First-principles data

Calculations on a complex of a beryllium atom occupying an aluminum lattice site and a silicon atom occupying an aluminum lattice site (Be_Al–Si_Al) in w-aluminum nitride (charge +1, spin 1/2, about Cs symmetry, nucleus: N with 4 Al at 1.89 to 1.90 Å, 2.89 Å from the atom with the most spin, mean of 2 alike) with DD-PBE0 on HSE06 geometries yield an isotropic part of the nitrogen-14 hyperfine tensor of 3.44 MHz, a ¹⁴N anisotropic hyperfine constant b (A∥ = a + 2b) of 2.49 MHz, a CQ(¹⁴N) of 0.21 MHz and a site spin magnetisation (Voronoi-cell integration) of 0.043 electrons.